- LiO(11-20) surface (P-6m2), d_slab = 9.3 Å: TASK ionization potential 3.74 eV
- MgPb2S3(10-10) surface (P-3m1), d_slab = 13.8 Å: hybrid DFT (HSE06) ionization potential 5.06 eV